Simulation summary

PBEsol ΔSCF on r2SCAN+rVV10 geometries run on pristine cobalt (0001) substrate, surface Co atom (bonded to 9 Co, and to 2 C and Ru of the adsorbate; 0.1 Å above the adsorbate-free surface's top heavy atom) beside intact adsorbed (benzene)(1,3-cyclohexadiene)ruthenium, coverage 1.19 per nm² (remark: its lab check passed, but had no case like this; partly dissociated, with a bond stretched by over 18%; its calibration, in a metal, may not carry over; about the mean of a spin-split line) finished: BE(Co 2p3/2) relative to the Fermi edge with single-line experimental calibration = 778.42 eV